Crystal, Space group, Case, Functional, Surface formation energy [J/m^2], experiment
monoclinic tridymite (SiO2), Cc, (100) surface, r2SCAN meta-GGA, 2.27, "SiO2 (amorphous): mean surface energy = 0.26 J/m² (296 K, total surface energy, anhydrous, heat of solution)"
RuIr2ZnGa2Ge2(103) slab, Pnn2, -, r2SCAN meta-GGA, 1.56, -